1. rhombohedral Hf₈C₅ (R3̄m, No. 166): DFT (r2SCAN) formation energy -0.87 eV per atom
2. rhombohedral PaHoO₄ (R3̄m, No. 166): DFT (r2SCAN) formation energy -4.04 eV per atom
3. trigonal Y₂SiBr₂ (P3̄m1, No. 164): r2SCAN+D4 formation energy -1.61 eV per atom
4. rhombohedral Ta₂Ti₂Au₂N₃ (R3̄m, No. 166): DFT (r2SCAN) formation energy -1.06 eV per atom
5. cubic ZnBe₃₁C₁₆ (I4̄3m, No. 217): DFT (r2SCAN) formation energy -0.23 eV per atom
6. triclinic bismuth tantalate: hybrid DFT (HSE06) formation energy -2.25 eV per atom
7. NaY2PS2 (P-3m1): DFT (r2SCAN) formation energy -2.06 eV per atom
8. monoclinic TiHfCa₂O₆ (P2₁/c, No. 14): DFT (r2SCAN) formation energy -3.56 eV per atom
9. Pt2ThO6 (P-31m): DFT (r2SCAN) formation energy -1.76 eV per atom
10. H2Si2O3 (R3m): r2SCAN+D4 formation energy -1.91 eV per atom
11. monoclinic Al₄Pd₂Ni₁₃Ta (C2/m, No. 12): DFT (r2SCAN) formation energy -0.43 eV per atom
12. monoclinic InLiSi₂N₄ (Pc, No. 7): DFT (r2SCAN) formation energy -1.02 eV per atom
13. trigonal WHf₁₁Sc₁₂N₂₄ (P3̄m1, No. 164): DFT (r2SCAN) formation energy -2.03 eV per atom
14. tetragonal Al₅Ir₃Os (I4mm, No. 107): DFT (r2SCAN) formation energy -0.86 eV per atom
15. triclinic Ga₁₄O₂₀S (P1̄, No. 2): hybrid DFT (HSE06) formation energy -1.87 eV per atom
16. monoclinic AgCuPt₂Sr₅Sb₄Cl₂ (P2/m, No. 10): r2SCAN+rVV10 formation energy -1.32 eV per atom
17. HfTa3PbB4 (Imm2): DFT (r2SCAN) formation energy -0.58 eV per atom
18. cubic Ti₇LaN₈ (Fm3̄m, No. 225): DFT (r2SCAN) formation energy -1.66 eV per atom
19. triclinic Ba₃O₇Te₂ (P1̄, No. 2): DFT (r2SCAN) formation energy -2.19 eV per atom
20. tetragonal Ti₂KOTe₂ (P4/mmm, No. 123): r2SCAN+rVV10 formation energy -1.69 eV per atom
21. orthorhombic W₂PaBaN₆ (Cmcm, No. 63): r2SCAN+rVV10 formation energy -1.22 eV per atom
22. LaCu3O4 (Pm-3n): DFT-PBEsol formation energy -1.45 eV per atom
23. triclinic Zn₂₅Sr₁₂Tl₂O₃₉ (P1, No. 1), ISPIN = 1: hybrid DFT (HSE06) formation energy -1.80 eV per atom
24. trigonal Hf₂CN₄ (P3̄m1, No. 164): hybrid DFT (HSE06) formation energy -1.17 eV per atom
25. cubic Sn₃Mg₂Se₈ (P4₃32, No. 212): r2SCAN+rVV10 formation energy -0.64 eV per atom
26. orthorhombic W₂Ti₃N₆ (Cmmm, No. 65): DFT (r2SCAN) formation energy -1.19 eV per atom
27. monoclinic Zn₃BaS₄ (P2, No. 3): DFT (r2SCAN) formation energy -1.22 eV per atom
28. monoclinic Cu₂BaGeSe₂S₂ (C2, No. 5): DFT (r2SCAN) formation energy -0.87 eV per atom
29. ZrPt3 (P63/mmc): DFT (r2SCAN) formation energy -1.10 eV per atom
30. tetragonal Mo5Si3 (I4/mcm): DFT (r2SCAN) formation energy -0.40 eV per atom; vs measured: formation enthalpy -285 kJ/mol (298 K)
31. tetragonal RuMg₂Ca₃O₃ (P4/nmm, No. 129): r2SCAN+rVV10 formation energy -2.14 eV per atom
32. rhombohedral In₂TeSe (R3m, No. 160): hybrid DFT (HSE06) formation energy -0.53 eV per atom